{"formula": "β-CdP2", "sg": "P43212", "xc": "r²SCAN", "Cd 4d PDOS per atom integrated over occupied states": 10, "occupied Cd 4d band centre relative to the VBM [eV]": -8.36, "P 3p PDOS per atom integrated over occupied states": 3.8, "occupied P 3p band centre relative to the VBM [eV]": -3.34}
{"formula": "C24H31BN9Tl", "sg": "R3m", "xc": "r²SCAN+rVV10", "Tl 6s PDOS per atom integrated over occupied states": 1.9, "occupied Tl 6s band centre relative to the VBM [eV]": -2.48, "Tl 6p PDOS per atom integrated over occupied states": 0.6, "occupied Tl 6p band centre relative to the VBM [eV]": -2.22, "B 2p PDOS per atom integrated over occupied states": 1.8, "occupied B 2p band centre relative to the VBM [eV]": -4.68}
{"formula": "Ga8Ag2Pd3", "sg": "P2/m", "xc": "r²SCAN", "Pd 4d PDOS per atom integrated over occupied states": 9.3, "mean energy of the filled palladium 4d states measured from the Fermi level [eV]": -3.89, "Ag 4d PDOS per atom integrated over occupied states": 9.7, "mean energy of the filled silver 4d states measured from the Fermi level [eV]": -5.68, "Ga 4s PDOS per atom integrated over occupied states": 1.2, "mean energy of the filled gallium 4s states measured from the Fermi level [eV]": -6.51}
{"formula": "Hf2Fe3Ir", "sg": "P63/mmc", "xc": "r²SCAN", "Hf 5d PDOS per atom integrated over occupied states": 3.2, "mean energy of the filled hafnium 5d states measured from the Fermi level [eV]": -2.53, "Fe 3d PDOS per atom integrated over occupied states": 6.7, "mean energy of the filled iron 3d states measured from the Fermi level [eV]": -2.58, "Ir 5d PDOS per atom integrated over occupied states": 8.0, "mean energy of the filled iridium 5d states measured from the Fermi level [eV]": -3.70}